Relaxed structures from a DFT study of interstitial C at the Lomer edge dislocation in Ge (Fd-3m)

They can include metastable forms and reference structures, such as a clean host or a free molecule. Learned potentials proposed many of the starting structures, and made any amorphous part.

The host after the guest has left (Ge560), relaxed in r2SCAN:
560
Lattice="19.962 -20.1924 -2.0262 19.9653 20.1924 1.9898 0 0 16.0607" pbc="T T T"
Ge 1.545 -0.688 -0.052
Ge 20.059 -18.005 -0.042
Ge 18.137 -16.588 -0.038
Ge 22.159 -16.566 -0.036
Ge 20.487 -12.268 -0.032
Ge 24.501 -12.259 -0.029
Ge 16.584 -12.221 -0.02
Ge 12.676 -12.119 -0.01
Ge 14.661 -10.771 -0.016
Ge 18.553 -10.795 -0.02
Ge 22.494 -10.815 -0.028
Ge 26.566 -10.84 -0.024
Ge 8.635 -6.771 -0.009
Ge 12.63 -6.768 -0.011
Ge 16.507 -6.605 -0.014
Ge 20.382 -6.487 -0.021
Ge 24.414 -6.446 -0.021
Ge 28.538 -6.309 -0.016
Ge 32.64 -6.3 -0.017
Ge 10.63 -5.471 -0.011
Ge 6.769 -5.259 -0.013
Ge 14.495 -5.261 -0.011
Ge 18.342 -5.052 -0.017
Ge 22.321 -5.029 -0.018
Ge 26.384 -4.953 -0.015
Ge 34.784 -4.93 -0.003
Ge 30.581 -4.781 -0.005
Ge 9.382 -1.305 -0.011
Ge 11.876 -1.305 -0.01
Ge 5.609 -0.807 -0.015
Ge 15.645 -0.816 -0.015
Ge 19.68 -0.74 -0.016
Ge 23.723 -0.69 -0.014
Ge 27.831 -0.563 -0.007
Ge 33.321 -0.729 0.109
Ge 35.705 -0.061 0.811
Ge 19.647 -19.444 1.961
Ge 18.339 -15.141 1.96
Ge 22.336 -15.14 1.972
Ge 20.383 -13.7 1.969
Ge 24.424 -13.726 1.977
Ge 16.508 -13.589 1.989
Ge 10.644 -9.437 1.994
Ge 14.654 -9.426 1.99
Ge 18.549 -9.396 1.986
Ge 22.491 -9.361 1.978
Ge 26.56 -9.338 1.984
Ge 30.596 -9.335 1.986
Ge 8.629 -8.108 1.995
Ge 12.649 -8.103 1.994
Ge 16.576 -7.977 1.991
Ge 20.476 -7.915 1.986
Ge 24.49 -7.912 1.985
Ge 28.569 -7.826 1.992
Ge 10.618 -4.168 1.997
Ge 6.835 -3.896 1.995
Ge 14.402 -3.899 1.996
Ge 18.156 -3.635 1.99
Ge 22.136 -3.595 1.99
Ge 26.24 -3.495 1.996
Ge 30.515 -3.293 2.039
Ge 8.843 -2.591 1.995
Ge 12.395 -2.598 1.997
Ge 5.147 -2.208 1.99
Ge 16.081 -2.215 1.993
Ge 20.033 -2.15 1.992
Ge 24.051 -2.109 1.995
Ge 28.203 -1.977 2.009
Ge 8.267 1.975 1.996
Ge 13.011 1.975 1.995
Ge 4.099 2.123 1.99
Ge 17.182 2.118 1.992
Ge 21.205 2.161 1.991
Ge 25.156 2.221 1.994
Ge 28.843 2.585 1.989
Ge 32.374 2.568 2.013
Ge 10.639 3.243 1.997
Ge 6.298 3.503 1.993
Ge 14.982 3.5 1.997
Ge 19.098 3.607 1.993
Ge 23.083 3.646 1.992
Ge 34.411 3.804 1.987
Ge 26.841 3.899 1.986
Ge 30.615 4.158 1.997
Ge 8.616 7.831 2
Ge 12.667 7.832 2
Ge 16.749 7.929 1.996
Ge 20.761 7.932 1.99
Ge 24.662 7.992 1.986
Ge 28.601 8.099 1.986
Ge 10.638 9.337 2.004
Ge 14.677 9.352 2
Ge 18.748 9.383 1.994
Ge 22.686 9.417 1.984
Ge 26.594 9.427 1.983
Ge 30.624 9.407 1.98
Ge 24.714 13.602 1.979
Ge 16.797 13.77 1.996
Ge 20.809 13.768 1.986
Ge 18.852 15.244 1.972
Ge 22.873 15.159 1.972
Ge 34.783 -3.595 2.101
Ge 32.812 -2.079 2.096
Ge 36.735 -1.992 2.09
Ge 36.06 2.071 2.09
Ge 18.884 16.813 3.897
Ge 21.114 18.106 3.948
Ge 20.033 -18.028 3.962
Ge 22.145 -16.582 3.971
Ge 18.168 -16.53 3.987
Ge 20.482 -12.263 3.975
Ge 24.497 -12.259 3.982
Ge 16.578 -12.211 3.995
Ge 12.662 -12.104 3.999
Ge 14.653 -10.765 3.999
Ge 18.549 -10.79 3.993
Ge 22.492 -10.813 3.982
Ge 26.564 -10.84 3.99
Ge 8.636 -6.781 4.008
Ge 12.626 -6.771 4.002
Ge 16.503 -6.607 4
Ge 20.377 -6.488 3.994
Ge 24.409 -6.445 3.992
Ge 32.596 -6.356 4.033
Ge 28.521 -6.326 4.013
Ge 10.627 -5.473 4.003
Ge 6.768 -5.266 4.001
Ge 14.491 -5.264 4.002
Ge 18.338 -5.054 3.998
Ge 22.317 -5.03 3.997
Ge 26.377 -4.955 4.003
Ge 30.555 -4.811 4.036
Ge 9.383 -1.308 4.003
Ge 11.877 -1.306 4.004
Ge 5.616 -0.817 3.999
Ge 15.643 -0.817 4.001
Ge 1.58 -0.729 3.989
Ge 19.676 -0.741 4.001
Ge 23.715 -0.689 4.003
Ge 27.817 -0.553 4.014
Ge 33.352 -0.583 4.045
Ge 7.85 0.558 4.003
Ge 13.415 0.558 4.002
Ge 3.744 0.704 3.996
Ge 17.52 0.7 4
Ge 21.56 0.753 4
Ge 25.592 0.826 4.005
Ge 29.35 1.313 4.011
Ge 31.839 1.297 4.026
Ge 10.64 4.78 4.005
Ge 6.43 4.964 4.002
Ge 14.852 4.963 4.004
Ge 18.917 5.042 4
Ge 22.897 5.065 3.998
Ge 34.492 5.214 3.985
Ge 26.748 5.266 3.993
Ge 30.611 5.466 4
Ge 8.588 6.312 4.005
Ge 12.691 6.312 4.006
Ge 16.824 6.46 4.003
Ge 20.857 6.502 3.997
Ge 24.735 6.615 3.991
Ge 32.626 6.736 3.984
Ge 28.615 6.77 3.996
Ge 18.741 10.842 3.997
Ge 22.674 10.823 3.986
Ge 26.584 10.772 3.989
Ge 14.673 10.857 4.008
Ge 24.658 12.224 3.983
Ge 16.736 12.291 4
Ge 20.738 12.311 3.979
Ge 12.653 12.366 4.017
Ge 23.002 16.595 3.967
Ge 34.736 -5.038 4.069
Ge 37.431 -0.698 4.078
Ge 35.587 0.846 4.16
Ge 18.827 15.275 5.923
Ge 19.682 -19.433 5.971
Ge 18.364 -15.103 5.979
Ge 22.337 -15.14 5.974
Ge 20.401 -13.675 5.986
Ge 24.427 -13.725 5.985
Ge 16.512 -13.57 6.009
Ge 10.653 -9.455 6.026
Ge 14.647 -9.425 6.008
Ge 18.545 -9.397 6.004
Ge 22.494 -9.351 5.985
Ge 30.584 -9.356 6.015
Ge 26.558 -9.34 6
Ge 8.637 -8.12 6.018
Ge 12.645 -8.102 6.011
Ge 16.573 -7.979 6.008
Ge 20.474 -7.915 6.002
Ge 24.493 -7.908 5.996
Ge 28.565 -7.836 6.015
Ge 10.635 -4.172 6.012
Ge 6.861 -3.904 6.01
Ge 14.409 -3.901 6.01
Ge 18.16 -3.637 6.006
Ge 22.142 -3.596 6.006
Ge 26.253 -3.492 6.01
Ge 34.916 -3.513 6.027
Ge 30.582 -3.252 6.028
Ge 8.862 -2.597 6.011
Ge 12.406 -2.597 6.01
Ge 5.182 -2.218 6.007
Ge 16.087 -2.215 6.008
Ge 20.037 -2.15 6.008
Ge 24.057 -2.107 6.01
Ge 37.129 -2.133 6.03
Ge 28.224 -1.971 6.019
Ge 32.946 -1.987 6.045
Ge 8.266 1.975 6.01
Ge 13.01 1.975 6.01
Ge 4.097 2.121 6.005
Ge 17.18 2.119 6.008
Ge 21.201 2.163 6.007
Ge 25.151 2.226 6.011
Ge 28.828 2.607 6.016
Ge 32.378 2.599 6.021
Ge 10.638 3.243 6.011
Ge 6.296 3.502 6.008
Ge 14.981 3.501 6.011
Ge 19.095 3.609 6.009
Ge 23.078 3.649 6.008
Ge 26.826 3.913 6.009
Ge 34.371 3.92 6.037
Ge 30.606 4.174 6.015
Ge 8.613 7.83 6.013
Ge 12.666 7.83 6.015
Ge 16.749 7.929 6.01
Ge 20.76 7.932 6.002
Ge 24.66 7.991 5.997
Ge 28.594 8.103 6.003
Ge 10.636 9.335 6.019
Ge 14.677 9.349 6.014
Ge 18.748 9.383 6.003
Ge 22.685 9.416 5.99
Ge 26.589 9.43 5.998
Ge 30.614 9.417 5.992
Ge 24.706 13.603 5.985
Ge 16.802 13.75 6.014
Ge 20.788 13.782 5.956
Ge 22.863 15.164 5.975
Ge 36.057 2.259 6.089
Ge 20.067 -18.008 7.964
Ge 22.17 -16.565 7.98
Ge 18.19 -16.523 7.973
Ge 16.571 -12.205 8.019
Ge 20.51 -12.225 7.977
Ge 24.509 -12.248 7.987
Ge 14.652 -10.759 8.021
Ge 18.551 -10.788 8.015
Ge 22.512 -10.788 7.99
Ge 26.572 -10.837 8.002
Ge 8.648 -6.781 8.022
Ge 12.635 -6.773 8.021
Ge 16.508 -6.608 8.017
Ge 20.383 -6.488 8.011
Ge 24.416 -6.448 8.01
Ge 28.544 -6.311 8.019
Ge 32.641 -6.322 8.02
Ge 10.638 -5.474 8.02
Ge 6.782 -5.269 8.017
Ge 14.498 -5.263 8.018
Ge 18.344 -5.055 8.014
Ge 22.323 -5.03 8.013
Ge 26.388 -4.955 8.016
Ge 34.798 -4.976 8.023
Ge 30.593 -4.784 8.03
Ge 9.392 -1.309 8.017
Ge 11.884 -1.308 8.019
Ge 5.63 -0.818 8.014
Ge 15.646 -0.817 8.015
Ge 1.599 -0.738 8.002
Ge 19.679 -0.741 8.015
Ge 23.719 -0.688 8.017
Ge 37.487 -0.684 7.973
Ge 27.824 -0.551 8.024
Ge 33.378 -0.556 8.037
Ge 7.859 0.559 8.017
Ge 13.418 0.559 8.017
Ge 3.756 0.701 8.01
Ge 17.523 0.7 8.015
Ge 21.563 0.754 8.014
Ge 25.596 0.828 8.019
Ge 35.611 0.821 8.025
Ge 29.358 1.316 8.023
Ge 31.851 1.315 8.028
Ge 10.643 4.78 8.02
Ge 6.435 4.967 8.015
Ge 14.853 4.964 8.019
Ge 18.918 5.044 8.016
Ge 22.896 5.068 8.014
Ge 26.74 5.276 8.017
Ge 34.458 5.294 8.029
Ge 30.609 5.478 8.021
Ge 8.591 6.313 8.021
Ge 12.694 6.312 8.022
Ge 16.825 6.462 8.019
Ge 20.857 6.505 8.013
Ge 24.728 6.624 8.011
Ge 28.61 6.776 8.015
Ge 32.597 6.79 8.019
Ge 14.675 10.85 8.024
Ge 18.749 10.832 8.013
Ge 22.672 10.826 7.986
Ge 26.584 10.77 8.006
Ge 24.658 12.226 7.996
Ge 16.747 12.275 8.018
Ge 20.735 12.317 7.972
Ge 19.087 16.595 8
Ge 23.068 16.562 7.994
Ge 21.19 18.047 7.985
Ge 12.679 -12.126 8.069
Ge 12.637 12.333 8.053
Ge 18.423 -15.032 9.921
Ge 37.143 -2.14 9.912
Ge 19.704 -19.402 9.965
Ge 22.382 -15.102 9.966
Ge 24.456 -13.704 9.99
Ge 16.516 -13.585 10.023
Ge 20.449 -13.635 9.972
Ge 10.648 -9.436 10.043
Ge 14.657 -9.426 10.032
Ge 18.552 -9.395 10.023
Ge 22.496 -9.358 10.013
Ge 26.564 -9.338 10.015
Ge 30.602 -9.334 10.023
Ge 8.633 -8.108 10.035
Ge 12.653 -8.102 10.031
Ge 16.578 -7.977 10.027
Ge 20.48 -7.915 10.019
Ge 24.495 -7.912 10.018
Ge 28.575 -7.827 10.024
Ge 10.639 -4.171 10.027
Ge 6.868 -3.905 10.024
Ge 14.414 -3.901 10.026
Ge 18.164 -3.636 10.021
Ge 22.146 -3.595 10.02
Ge 26.261 -3.491 10.023
Ge 34.941 -3.505 10.015
Ge 30.602 -3.24 10.033
Ge 8.867 -2.596 10.025
Ge 12.411 -2.597 10.027
Ge 5.191 -2.217 10.021
Ge 16.091 -2.215 10.023
Ge 20.041 -2.15 10.022
Ge 24.062 -2.107 10.024
Ge 28.234 -1.969 10.028
Ge 32.979 -1.974 10.042
Ge 8.276 1.976 10.024
Ge 13.015 1.975 10.024
Ge 4.112 2.124 10.015
Ge 17.184 2.119 10.023
Ge 21.206 2.163 10.022
Ge 25.157 2.226 10.026
Ge 36.069 2.252 9.964
Ge 28.84 2.605 10.032
Ge 32.391 2.601 10.032
Ge 10.645 3.243 10.026
Ge 6.308 3.505 10.02
Ge 14.985 3.501 10.027
Ge 19.1 3.609 10.024
Ge 23.083 3.65 10.023
Ge 26.835 3.911 10.025
Ge 34.387 3.917 10.029
Ge 30.616 4.174 10.03
Ge 8.616 7.826 10.034
Ge 12.67 7.83 10.032
Ge 16.753 7.929 10.028
Ge 20.765 7.932 10.021
Ge 24.657 7.999 10.018
Ge 28.601 8.097 10.029
Ge 10.637 9.327 10.045
Ge 14.682 9.349 10.033
Ge 18.754 9.382 10.025
Ge 22.68 9.43 10.009
Ge 26.594 9.429 10.019
Ge 30.626 9.402 10.038
Ge 24.731 13.59 10.008
Ge 16.822 13.739 10.027
Ge 20.861 13.699 10.007
Ge 18.921 15.144 9.999
Ge 22.893 15.142 10.003
Ge 37.514 -0.7 11.84
Ge 20.182 -17.904 11.913
Ge 18.297 -16.43 11.885
Ge 35.659 0.834 11.912
Ge 22.25 -16.511 11.967
Ge 20.493 -12.261 12.018
Ge 24.504 -12.257 12.014
Ge 16.587 -12.22 12.035
Ge 10.66 -10.785 12.047
Ge 14.663 -10.772 12.038
Ge 18.555 -10.793 12.028
Ge 22.499 -10.811 12.021
Ge 26.569 -10.84 12.021
Ge 8.643 -6.773 12.04
Ge 12.635 -6.768 12.037
Ge 16.51 -6.605 12.034
Ge 20.385 -6.487 12.027
Ge 24.419 -6.446 12.026
Ge 28.548 -6.306 12.03
Ge 32.658 -6.296 12.037
Ge 10.637 -5.471 12.036
Ge 6.777 -5.262 12.036
Ge 14.498 -5.26 12.036
Ge 18.346 -5.053 12.03
Ge 22.326 -5.029 12.028
Ge 26.391 -4.953 12.03
Ge 34.821 -4.937 12.044
Ge 30.597 -4.777 12.037
Ge 9.395 -1.307 12.032
Ge 11.886 -1.308 12.034
Ge 5.638 -0.816 12.028
Ge 15.649 -0.816 12.03
Ge 1.61 -0.72 12.008
Ge 19.683 -0.741 12.03
Ge 23.725 -0.688 12.031
Ge 27.833 -0.552 12.035
Ge 33.411 -0.551 12.041
Ge 7.866 0.562 12.032
Ge 13.421 0.559 12.032
Ge 3.771 0.71 12.022
Ge 17.526 0.7 12.03
Ge 21.568 0.753 12.029
Ge 25.605 0.825 12.032
Ge 29.375 1.308 12.035
Ge 31.867 1.299 12.032
Ge 10.65 4.779 12.036
Ge 6.447 4.968 12.028
Ge 14.858 4.963 12.035
Ge 18.924 5.044 12.032
Ge 22.906 5.067 12.031
Ge 26.758 5.269 12.036
Ge 8.599 6.311 12.038
Ge 12.699 6.311 12.039
Ge 16.83 6.461 12.036
Ge 20.865 6.504 12.031
Ge 24.74 6.621 12.029
Ge 28.636 6.761 12.039
Ge 18.751 10.834 12.035
Ge 22.684 10.813 12.03
Ge 26.589 10.77 12.026
Ge 14.681 10.855 12.042
Ge 24.663 12.221 12.02
Ge 16.749 12.282 12.039
Ge 20.752 12.296 12.033
Ge 19.104 16.591 11.993
Ge 23.079 16.561 12.01
Ge 21.203 18.049 12
Ge 12.676 -12.12 12.055
Ge 34.543 5.146 12.12
Ge 30.639 5.454 12.051
Ge 32.672 6.697 12.069
Ge 12.664 12.368 12.058
Ge 19.73 -19.248 13.904
Ge 37.14 -1.944 13.917
Ge 36.425 2.12 13.878
Ge 18.366 -15.153 14
Ge 22.353 -15.133 14.016
Ge 20.394 -13.7 14.022
Ge 24.435 -13.72 14.023
Ge 16.53 -13.604 14.038
Ge 10.648 -9.438 14.049
Ge 14.656 -9.425 14.041
Ge 18.552 -9.398 14.036
Ge 22.494 -9.36 14.028
Ge 26.563 -9.338 14.03
Ge 30.599 -9.332 14.033
Ge 8.631 -8.109 14.047
Ge 12.651 -8.102 14.043
Ge 16.579 -7.978 14.04
Ge 20.479 -7.916 14.034
Ge 24.493 -7.913 14.032
Ge 28.572 -7.825 14.036
Ge 10.635 -4.168 14.043
Ge 6.86 -3.896 14.041
Ge 14.411 -3.898 14.043
Ge 18.163 -3.635 14.036
Ge 22.146 -3.595 14.035
Ge 26.26 -3.492 14.037
Ge 34.96 -3.447 14.042
Ge 30.593 -3.246 14.045
Ge 8.863 -2.592 14.04
Ge 12.407 -2.594 14.045
Ge 5.183 -2.208 14.037
Ge 16.089 -2.213 14.039
Ge 20.04 -2.149 14.038
Ge 24.062 -2.107 14.039
Ge 28.232 -1.972 14.042
Ge 8.286 1.976 14.041
Ge 13.018 1.975 14.04
Ge 4.143 2.131 14.026
Ge 17.189 2.119 14.038
Ge 21.217 2.163 14.037
Ge 25.179 2.223 14.041
Ge 10.651 3.243 14.043
Ge 6.327 3.507 14.037
Ge 14.989 3.5 14.043
Ge 19.107 3.607 14.039
Ge 23.099 3.646 14.039
Ge 26.871 3.898 14.042
Ge 8.618 7.831 14.046
Ge 12.669 7.831 14.047
Ge 16.752 7.929 14.044
Ge 20.763 7.932 14.039
Ge 24.663 7.993 14.038
Ge 28.601 8.101 14.039
Ge 14.68 9.351 14.049
Ge 18.751 9.383 14.044
Ge 22.687 9.417 14.038
Ge 26.594 9.428 14.034
Ge 24.726 13.595 14.026
Ge 20.834 13.743 14.04
Ge 16.824 13.757 14.046
Ge 18.89 15.215 14.039
Ge 22.89 15.152 14.023
Ge 32.958 -1.986 14.05
Ge 32.452 2.523 14.068
Ge 28.888 2.592 14.055
Ge 34.554 3.68 14.14
Ge 30.692 4.138 14.057
Ge 10.641 9.337 14.053
Ge 37.369 0.202 15.195
Ge 7.85 0.563 16.048
Ge 13.417 0.558 16.049
Ge 3.737 0.722 16.034
Ge 17.523 0.7 16.046
Ge 21.567 0.752 16.045
Ge 25.605 0.821 16.05
Ge 6.44 4.967 16.048
Ge 14.855 4.963 16.05
Ge 18.921 5.042 16.046
Ge 22.903 5.064 16.045
Ge 26.754 5.267 16.044
Ge 20.862 6.501 16.046
Ge 24.74 6.615 16.042
Ge 32.648 6.718 16.041
Ge 28.627 6.763 16.041
Ge 18.743 10.841 16.05
Ge 22.674 10.824 16.043
Ge 26.585 10.773 16.039
Ge 24.658 12.225 16.036
Ge 20.739 12.312 16.046
Ge 23.068 16.576 16.027
Ge 19.064 16.699 16.039
Ge 21.199 18.076 16.008
Ge 31.906 1.247 16.082
Ge 29.397 1.277 16.057
Ge 10.645 4.78 16.051
Ge 34.52 5.187 16.054
Ge 30.628 5.458 16.05
Ge 8.594 6.313 16.053
Ge 12.695 6.312 16.053
Ge 16.827 6.46 16.05
Ge 14.676 10.859 16.055
Ge 16.739 12.291 16.054
Ge 12.658 12.371 16.064
